{"formula": "Zn₂SnO₄", "sg": "I4̄2d, No. 122", "lab value": "Zn2SnO4 (spinel, Fd-3m): density 6.393 g/cm³ (X-ray density)", "xc": "r2SCAN+rVV10", "D_calc [g cm⁻³]": 6.17, "energy relative to competing phases [meV atom⁻¹]": 150, "cohesive energy of the solid [eV per atom]": 4.24}
{"formula": "CdHfO3", "sg": "Pnma", "xc": "r2SCAN", "D_calc [g cm⁻³]": 9.06, "energy relative to competing phases [meV atom⁻¹]": 20, "cohesive energy of the solid [eV per atom]": 5.97}
{"formula": "ordered Cu₂Te₀.₅Se₂.₅", "sg": "Pmmn, No. 59", "xc": "r2SCAN", "D_calc [g cm⁻³]": 6.15, "energy relative to competing phases [meV atom⁻¹]": 101, "cohesive energy of the solid [eV per atom]": 3.11, "N(EF) [per eV per atom]": 0.64}
{"formula": "TlFe(BO₃)₂", "sg": "R3̄, No. 148", "xc": "r2SCAN+U", "D_calc [g cm⁻³]": 6.14, "energy relative to competing phases [meV atom⁻¹]": -5}
{"formula": "CdIn₁₆Ge₇Te₃₂", "sg": "I4̄, No. 82", "xc": "PBEsol", "D_calc [g cm⁻³]": 5.54, "energy relative to competing phases [meV atom⁻¹]": 79}
{"formula": "La₅GeSe₄", "sg": "I4/m, No. 87", "xc": "r2SCAN", "D_calc [g cm⁻³]": 6.19, "energy relative to competing phases [meV atom⁻¹]": 1, "cohesive energy of the solid [eV per atom]": 5.43, "N(EF) [per eV per atom]": 0.47}
{"formula": "Ti₃Nb₁₃", "sg": "Pm3̄m, No. 221", "xc": "r2SCAN", "D_calc [g cm⁻³]": 7.83, "energy relative to competing phases [meV atom⁻¹]": 32, "cohesive energy of the solid [eV per atom]": 6.07, "N(EF) [per eV per atom]": 1.53}
{"formula": "AgZn₂GaO₄", "sg": "Pmn2₁, No. 31", "xc": "r2SCAN", "D_calc [g cm⁻³]": 6.11, "energy relative to competing phases [meV atom⁻¹]": 61, "cohesive energy of the solid [eV per atom]": 3.97}
{"formula": "epsilon-VO(PO₄)", "sg": "Cc, No. 9", "xc": "r2SCAN", "D_calc [g cm⁻³]": 3.29, "energy relative to competing phases [meV atom⁻¹]": -72, "cohesive energy of the solid [eV per atom]": 5.59}
{"formula": "ordered Hg₀.₇₅Zn₀.₂₅Te", "sg": "I4̄2m, No. 121", "xc": "r2SCAN+rVV10", "D_calc [g cm⁻³]": 7.43, "energy relative to competing phases [meV atom⁻¹]": 4, "cohesive energy of the solid [eV per atom]": 1.99}
{"formula": "La18Mn8SiSb36", "sg": "C2", "xc": "r2SCAN", "D_calc [g cm⁻³]": 6.52, "energy relative to competing phases [meV atom⁻¹]": 39, "cohesive energy of the solid [eV per atom]": 3.97, "N(EF) [per eV per atom]": 0.14}
{"formula": "Ca₃(BO₃)₂", "sg": "R3̄c, No. 167", "lab value": "density 3.096 g/cm³ (calculated from X-ray cell)", "xc": "r2SCAN", "D_calc [g cm⁻³]": 3.13, "energy relative to competing phases [meV atom⁻¹]": -52, "cohesive energy of the solid [eV per atom]": 6.39}
{"formula": "Lu₂O₃", "sg": "Ia3̄, No. 206", "lab value": "density 9.41 g/cm³", "xc": "r2SCAN+rVV10", "D_calc [g cm⁻³]": 9.60, "energy relative to competing phases [meV atom⁻¹]": -596, "cohesive energy of the solid [eV per atom]": 7.46}
{"formula": "Ba₅Sb₃", "sg": "P6₃/mcm, No. 193", "lab value": "density 5.25 g/cm³ (Mn5Si3 type, X-ray diffraction)", "xc": "r2SCAN", "D_calc [g cm⁻³]": 5.03, "energy relative to competing phases [meV atom⁻¹]": -33, "cohesive energy of the solid [eV per atom]": 3.48}
{"formula": "La₂Pd₃Sn₅", "sg": "Ibam, No. 72", "xc": "r2SCAN", "D_calc [g cm⁻³]": 8.38, "energy relative to competing phases [meV atom⁻¹]": -6, "cohesive energy of the solid [eV per atom]": 4.44, "N(EF) [per eV per atom]": 0.33}
{"formula": "PtC₄O₂N₂H₁₀Cl₂", "sg": "P1̄, No. 2", "xc": "r2SCAN+rVV10", "D_calc [g cm⁻³]": 3.02, "energy relative to competing phases [meV atom⁻¹]": 160, "cohesive energy of the solid [eV per atom]": 4.22}
{"formula": "AuGaO₂", "sg": "P6₃/mmc, No. 194", "xc": "r2SCAN", "D_calc [g cm⁻³]": 10.27, "energy relative to competing phases [meV atom⁻¹]": -3, "cohesive energy of the solid [eV per atom]": 4.28}
{"formula": "Hf3HgC", "sg": "Cmcm", "xc": "r2SCAN", "D_calc [g cm⁻³]": 13.85, "energy relative to competing phases [meV atom⁻¹]": -19, "cohesive energy of the solid [eV per atom]": 6.03, "N(EF) [per eV per atom]": 0.45}
{"formula": "Ba₃Lu₄O₉", "sg": "R32, No. 155", "xc": "r2SCAN+rVV10", "D_calc [g cm⁻³]": 8.16, "energy relative to competing phases [meV atom⁻¹]": 8, "cohesive energy of the solid [eV per atom]": 6.71}
{"formula": "FeCo₅", "sg": "Cmmm, No. 65", "xc": "r2SCAN", "D_calc [g cm⁻³]": 8.72, "energy relative to competing phases [meV atom⁻¹]": 7, "cohesive energy of the solid [eV per atom]": 4.78, "N(EF) [per eV per atom]": 0.76}
{"formula": "Zn₃Ni₃₆VO₄₀", "sg": "P1̄, No. 2", "xc": "HSE06", "D_calc [g cm⁻³]": 6.78, "energy relative to competing phases [meV atom⁻¹]": 26}
{"formula": "Ba₃Sc₂TiO₈", "sg": "C2/m, No. 12", "case": "without spin polarization", "xc": "r2SCAN", "D_calc [g cm⁻³]": 5.45, "cohesive energy of the solid [eV per atom]": 6.36}
{"formula": "Mn₆Ga₂C", "sg": "Fm3̄m, No. 225", "xc": "r2SCAN", "D_calc [g cm⁻³]": 6.80, "energy relative to competing phases [meV atom⁻¹]": 6, "cohesive energy of the solid [eV per atom]": 3.79, "N(EF) [per eV per atom]": 0.29}
{"formula": "GdTeBr", "sg": "Pmmn, No. 59", "xc": "r2SCAN", "D_calc [g cm⁻³]": 5.43, "energy relative to competing phases [meV atom⁻¹]": 12, "cohesive energy of the solid [eV per atom]": 4.39}